compound & method & remark & thermodynamic energy threshold E_thr at 0 K [eV] \\
\hline
the gas-phase ion-pair formation e⁻ + IrCl2(NH2) → IrCl(NH2)⁺ + Cl⁻ + e⁻ & ωB97M-V//ωB97X-D3(BJ) & not checked against measurements & 8.31 \\